DFT results

HfS3 [P21/m], +4.5% biaxial strain in the (001) plane, other dimensions held; PBE+D3(BJ) (remark: without LO-TO splitting); maximum zone-center phonon frequency (no LO-TO splitting): 517 cm-1; vs experiment: unstrained HfS3 (P21/m): highest zone-centre phonon = 525 cm⁻¹ (Bu diatomic S-S stretch, infrared transmission)
ordered Sc<sub>0.2</sub>In<sub>0.4</sub>Al<sub>0.4</sub>N [R3m]; SevenNet-l3i5 (machine-learned potential); mean atomic volume: 14 Å3/atom
K1 La1 Nb1 O6 Ru1 [F-43m], uniaxial [111] strain of +3%; SevenNet-l3i5 (machine-learned potential); strain-induced change in total energy: -4.097 meV atom⁻¹; σ<sub>uniaxial</sub> (tensile > 0): 1.672 GPa
O2 Pr1 S1 V1 [P4/mmm]; PET-OMat-S (machine-learned potential); isotropic shear modulus μ (Hill approximation): 54.82 GPa; Young's modulus (Voigt–Reuss–Hill average): 143.8 GPa; C11: 246.6 GPa; C12: 140.7 GPa; C13: 35.87 GPa; C33: 241.9 GPa